Task: estimate the PBE+D3(BJ) result for BaSrAl4Ga4 (#12) (remark: doubtful: it includes the strain energy of another functional's geometry).
Answer: ΔE_mix vs. C2/m BaSrGa8 and C2/m BaSrAl8 -45.08 meV/atom